Calculated properties

Ti4GeSi7 (space group P4mm)
functional: HSE06
heat of formation: -0.3 eV per atom

Ba2SrH3O3Br3 (space group #146)
functional: r2SCAN
density: 4.259 g/cm³
mean NN distance: 1.831 Å
length of lattice vector a: 7.574 Å
unit-cell parameter c: 15.38 Å
avg. distance from Sr to its 3 NNs: 2.462 Å
avg. distance from Ba to its 3 NNs: 2.641 Å